PBEsol run on BaAl4 [No. 139] finished: mean density of states in a window of roughly ±0.2 eV centred on EF = 0.268 states/eV per atom, direction-averaged Drude plasma frequency = 3.866 eV, Drude plasma frequency for light polarized in the basal plane = 4.399 eV, direction-averaged ρλ = 24.54 10⁻¹⁶ Ω m², ρλ perpendicular to the c-axis = 19.45 10⁻¹⁶ Ω m²
PBEsol run on Ti2VCN2 [No. 156] (remark: without LO-TO splitting) finished: highest phonon wavenumber at q = 0 (without LO–TO splitting) = 680 cm^-1